First-principles data

Compound & Space group & Case & Functional & Remark & Surface energy [J/m2] \\
\hline
RbTlGa$_{2}$Te$_{3}$ & C2/m & (001) surface & r2SCAN+rVV10 & - & 0.36 \\
Cu2S & P63/mmc & (11-21) surface & r2SCAN+rVV10 & perhaps lowered by a distortion & 0.35 \\
RbCuCdTe$_{2}$ & Pnma & (100) surface & r2SCAN+rVV10 & - & 0.32 \\
Ir$_{2}$Al$_{3}$ & Immm & (110) surface & DFT (r2SCAN) & - & 1.42 \\